Formula & Symmetry & Theory & Remark & Magnetic moment [μB per atom] \\
\hline
Cu$_{2}$GaAlS$_{4}$ & No. 82 & r²SCAN & - & 0.00 \\
TiNiSi-type YPdAl & - & r²SCAN & - & 0.00 \\
Pt$_{5}$Ge$_{2}$ & No. 15 & r²SCAN & - & 0.00 \\
MgTa$_{2}$O$_{4}$ & No. 58 & r²SCAN & - & 0.00 \\
Hf3Ir5B2 & P4/mbm & GGA-PBEsol & - & 0.00 \\
BiWO$_{2}$ & No. 13 & r²SCAN & the magnetic order is undecided & 0.00 \\
TaNb$_{6}$Al & No. 200 & r²SCAN & - & 0.00 \\
trirutile-type magnesium bismuthate & - & r2SCAN+U+rVV10 & - & 0.00 \\